We ran r2SCAN+rVV10 on P42/n Nb3Si(120) on Fd-3m Si(100) and found that its shortest distance across is 2.45 Å and its interface dipole is -0.33 eV.
When a hexagonal YCuO2(10-10)/SiO2(110) [I-42d] junction is calculated with r2SCAN+rVV10, the shortest distance across is 1.63 Å.
We ran r2SCAN+rVV10 on a hexagonal MnSb(10-10)/tetragonal SnO2(100) junction and found that its shortest distance across is 1.87 Å and its interface dipole is -1.41 eV.
We ran r2SCAN+rVV10 on a hexagonal La(0001)/monoclinic Ag2SiS3(10-1) junction and found that its shortest distance across is 2.76 Å and its interface dipole is -1.47 eV.
When a cubic YB6(111)/trigonal CaSb2O6(11-20) junction is calculated with r2SCAN+rVV10, the shortest distance across is 1.38 Å and the interface dipole is -1.90 eV.
We ran r2SCAN+rVV10 on a cubic HfN(100)/orthorhombic Sc2S3(001) junction and found that its shortest distance across is 2.38 Å and its interface dipole is -2.07 eV.
We ran r2SCAN+rVV10 on P6/mmm MgB2(10-11) on F-43m LiZnN(110) and found that its shortest distance across is 1.50 Å and its interface dipole is 0.87 eV.
When Im-3m Fe(110) on Im-3 IrP3(110) is calculated with r2SCAN+rVV10, the shortest distance across is 2.16 Å and the interface dipole is 0.69 eV.
When a tetragonal ZrH2(101)/monoclinic ZrSe3(001) junction is calculated with r2SCAN+rVV10, the shortest distance across is 2.47 Å and the interface dipole is -1.14 eV.
When a hexagonal Re(10-11)/anosovite-type Ta3N5(110) junction is calculated with r2SCAN+rVV10, the shortest distance across is 2.05 Å and the interface dipole is 0.92 eV.
We ran r2SCAN+rVV10 on a monoclinic MoO2(10-1)/cubic AlSb(110) junction and found that its shortest distance across is 1.73 Å and its interface dipole is 0.31 eV.
We ran r2SCAN+rVV10 on Pm-3m LaCd(111) on P-3m1 HfS2(0001) and found that its shortest distance across is 2.72 Å and its interface dipole is -2.69 eV.
We ran r2SCAN+rVV10 on a cubic HfN(100)/triclinic HfZrO4(001) [baddeleyite (001)] junction and found that its shortest distance across is 2.05 Å and its interface dipole is -1.20 eV.
When a hexagonal Ta2GaC(0001)/orthorhombic Ag2SeO4(001) junction is calculated with r2SCAN+rVV10, the shortest distance across is 2.03 Å and the interface dipole is -0.30 eV.
We ran r2SCAN+rVV10 on a hexagonal Ti(10-11)/orthorhombic Zn2SnO4(101) [spinel (111)] junction and found that its shortest distance across is 1.86 Å and its interface dipole is 0.78 eV.
We ran r2SCAN+rVV10 on a tetragonal TaO2(100)/hexagonal GaN(11-20) junction and found that its shortest distance across is 1.85 Å and its interface dipole is 1.31 eV.
When a cubic ScPd3(100)/tetragonal LaCuOSe(102) junction is calculated with r2SCAN+rVV10, the shortest distance across is 2.01 Å and the interface dipole is 0.94 eV.
When a cubic NiAl(110)/cubic PbTiO3(100) junction is calculated with r2SCAN+rVV10, the shortest distance across is 1.90 Å and the interface dipole is 1.02 eV.
We ran r2SCAN+rVV10 on I4/mmm Gd2BiO2(001) on C2/c ZrMo2O8(001) and found that its shortest distance across is 2.25 Å and its interface dipole is -1.25 eV.
When C2/m Ni3Sn4(001) on Fm-3m CsH(100) is calculated with r2SCAN+rVV10, the shortest distance across is 1.54 Å and the interface dipole is 3.11 eV.
We ran r2SCAN+rVV10 on P6/mmm MgB2(10-11) on Pm-3m RbCaF3(100) and found that its shortest distance across is 2.06 Å and its interface dipole is 1.79 eV.
We ran r2SCAN+rVV10 on a cubic RuAl(110)/hexagonal BaAgSb(11-20) junction and found that its shortest distance across is 2.59 Å and its interface dipole is 1.48 eV.
We ran r2SCAN+rVV10 on a body-centered cubic Mo(111)/monoclinic CaGa4O7(20-1) junction and found that its shortest distance across is 1.91 Å and its interface dipole is 0.27 eV.
We ran r2SCAN+rVV10 on a cubic LiZn(110)/tetragonal CdSnP2(110) junction and found that its shortest distance across is 2.40 Å and its interface dipole is -0.48 eV.